First-principles data

formula, space group, case, functional, remark, result
Ga6SeS5, "Cm, #8", -, PBE+D3(BJ), -, hole effective mass (harmonic mean over directions) 0.349 m_e
InScTe3, "P3m1, #156", -, r2SCAN+D3(BJ), -, hole effective mass (harmonic mean over directions) 0.655 m_e
Hf2TiGeO8, P2, +0.75% uniaxial strain along [001], DFT-PBEsol, doubtful, hole effective mass (harmonic mean over directions) 2.390 m_e
Ti2ZrPb3O9, "P4mm, #99", +3% uniaxial strain along [110], DFT-PBE, -, hole effective mass (harmonic mean over directions) 0.591 m_e; strain-induced change in total energy 4.802 meV per atom; axial stress under uniaxial loading (tensile positive) 3.349 GPa
SnZnO2, "P4mm, #99", -, DFT (LDA), doubtful, hole effective mass (harmonic mean over directions) 0.964 m_e
SnSi2O6, "C2, #5", -, DFT-PBE, -, hole effective mass (harmonic mean over directions) 3.024 m_e
ordered W0.25Mo0.75O3, "Pm, #6", -, rVV10, -, hole effective mass (harmonic mean over directions) 1.780 m_e
Mg2GaAlIn2O8, "Pm, #6", +2% uniaxial strain along [001], DFT-PBE, doubtful, hole effective mass (harmonic mean over directions) 2.634 m_e
BeSc2P2S, P-6m2, at 6 GPa, SCAN, -, hole effective mass (harmonic mean over directions) 0.386 m_e
InGaCu2O4, "P-3m1, #164", -, LDA (VWN), doubtful, hole effective mass (harmonic mean over directions) 2.890 m_e
AlInN2, Cm, -, vdW-DF2, -, hole effective mass (harmonic mean over directions) 0.459 m_e
GeSe2, P6222, -, DFT-r2SCAN, -, hole effective mass (harmonic mean over directions) 0.231 m_e
Pb2AlTaO6, P4/mmm, -, DFT-PBE, -, hole effective mass (harmonic mean over directions) 0.470 m_e
GeBi4Te7, P-3m1, -, DFT-r2SCAN, -, hole effective mass (harmonic mean over directions) 0.084 m_e
Al2GaInN4, "P3m1, #156", -, DFT-PBEsol, -, hole effective mass (harmonic mean over directions) 0.652 m_e
Ge4SSe2Te, "Pm, #6", -3% uniaxial strain along [010], DFT (LDA), -, hole effective mass (harmonic mean over directions) 0.505 m_e
ordered SnS1.25Se0.75, "P3m1, #156", -0.5% biaxial strain in the (0001) plane, PBE+D3(BJ), doubtful: the gap is so narrow that the bands may be inverted, hole effective mass (harmonic mean over directions) 0.580 m_e
GaInSc3N5, "R3m, #160", -, DFT-PBE, -, hole effective mass (harmonic mean over directions) 0.628 m_e
NbTaO5, "P2/m, #10", +1.2% biaxial strain in the (001) plane, GLLB-SC, doubtful, hole effective mass (harmonic mean over directions) 5.565 m_e
ZnCd2Cl6, "P-3m1, #164", +3% uniaxial strain along [11-20], GLLB-SC, doubtful, hole effective mass (harmonic mean over directions) 1.471 m_e
InRbCs2F6, "Fm-3m, #225", -, PBE+D3(BJ), -, hole effective mass (harmonic mean over directions) 1.918 m_e
ordered Ta0.5Nb0.5N, "C2, #5", -2.4% uniaxial strain along [100], DFT-PBE, -, hole effective mass (harmonic mean over directions) 0.786 m_e; strain-induced change in total energy 12.77 meV per atom; axial stress under uniaxial loading (tensile positive) -15.55 GPa
ordered In0.5Al1.5O3, "R3, #146", -, DFT-r2SCAN, -, hole effective mass (harmonic mean over directions) 2.121 m_e
defect chalcopyrite cadmium selenogallate, -, -, PBE+D3(BJ), -, hole effective mass (harmonic mean over directions) 0.289 m_e